First-principles data

free pair of neutral hafnium and mercury atoms, hafnium projectile, mercury target at rest, energies in the laboratory system, classical scattering by the repulsive branch of the lowest state identified
functional: scalar-relativistic r²SCAN
remark: not checked against measurements
nuclear stopping cross section (at 189 eV): 530 eV Å²
nuclear stopping cross section (at 567 eV): 1050 eV Å²
nuclear stopping cross section (at 1890 eV): 2080 eV Å²
nuclear stopping cross section (at 5669 eV): 3680 eV Å²

free pair of neutral lutetium and mercury atoms, mercury projectile, lutetium target at rest, energies in the laboratory system, classical scattering by the repulsive branch of the lowest state identified
functional: scalar-relativistic r²SCAN
remark: not checked against measurements
nuclear stopping cross section (at 215 eV): 597 eV Å²
nuclear stopping cross section (at 644 eV): 1170 eV Å²
nuclear stopping cross section (at 2146 eV): 2340 eV Å²
nuclear stopping cross section (at 6439 eV): 4140 eV Å²